Computed values

Within HSE06, PdNiIn in P4/nmm (in the PdNiGe lattice) is found to have a softest optical mode frequency at q = 0 (negative if unstable) of 59.53 cm⁻¹.